{"formula": "rutile germanium dioxide", "sg": "P42/mnm", "case": "Co_i migration, path: the lowest for long-range travel along one line, charge +3", "xc": "hybrid DFT (HSE06)", "remark": "a change of spin could lower the barrier; a rival form or path lies close; not checked against measurements", "migration volume (positive if pressure raises the barrier) [Å^3]": -1.5, "biaxial strain sensitivity of the activation energy for migration, (001) plane, tension positive [meV/%]": 380, "lower limit over orientations of the slope of hopping barrier versus tensile strain, uniaxial loading along [100] [meV/%]": 93, "maximum strain derivative of the migration barrier over orientations, uniaxial stress along [100] (tensile strain positive) [meV/%]": 116}